DFT results

crystal & space group & system & lab value & method & remark & surface formation energy [J/m²] \\
\hline
bcc iron (1 1 1) surface & Im$\bar{3}$m & d$_{slab}$ = 4.0 Å & Fe (Im-3m): mean surface energy = 2.1 J/m² (generally measured just below the melting point) & PET-OMat-S (machine-learned potential) & - & 2.74 \\
Mo (molybdenum) & - & (1 1 0) slab, d$_{slab}$ = 4.5 Å & Mo (bcc, Im-3m): mean surface energy = 2.2 J/m² & PET-OMAD-S (machine-learned potential) & - & 2.88 \\
cubic NiSi$_2$ (nickel disilicide) & Fm$\bar{3}$m & (1 1 0) slab, d$_{slab}$ = 15.2 Å & - & DFT-PBE & doubtful: it includes the strain energy of another functional's geometry & 1.02 \\
monoclinic ordered Hf$_{0.5}$Ti$_{0.5}$O$_2$ (1 0 0) surface & C2/m & d$_{slab}$ = 5.0 Å & - & DFT-PBE & doubtful: it includes the strain energy of another functional's geometry & 1.13 \\